Calculated properties

orthorhombic Co4BC (Fdd2) by MACE-MPA-0 (machine-learned potential) (remark: doubtful: it relaxed to a cell whose proportions differ from the given one's by over 8%) → V/N 9.3 A^3/atom
monoclinic ordered Sn0.5Ge0.25Si0.25 (Pm) by r²SCAN → a 7.437 Å, lattice parameter b 4.289 Å, unit cell dimension c 10.52 Å